compound; symmetry; case; method; remark; result
wurtzite indium nitride; P63mc, No. 186; Li in an interstitial position; r2SCAN meta-GGA; -; Li–N nearest-neighbour bond length for charge +1 2.04 Å
boron nitride (BN); F-43m, No. 216; Li atom occupying a B lattice site; DD-RSH-CAM; -; "Li–N nearest-neighbour bond length for charge +1 1.77 Å; displacement of Li from the lattice site in charge state +1 0.10 Å; Li–N nearest-neighbour bond length for charge 0 1.72 Å; displacement of Li from the lattice site in charge state 0 0.00 Å; Li–N nearest-neighbour bond length for charge -1 1.71 Å; displacement of Li from the lattice site in charge state -1 0.05 Å"
silicon carbodiimide nitride (Si2CN4); Aea2, No. 41; Li atom occupying a C lattice site; DD-RSH-CAM; this charge state isn't settled; "Li–N nearest-neighbour bond length for charge +3 2.06 Å; displacement of Li from the lattice site in charge state +3 3.23 Å; Li–N nearest-neighbour bond length for charge +2 2.09 Å; displacement of Li from the lattice site in charge state +2 2.82 Å; Li–N nearest-neighbour bond length for charge +1 2.06 Å; displacement of Li from the lattice site in charge state +1 2.86 Å"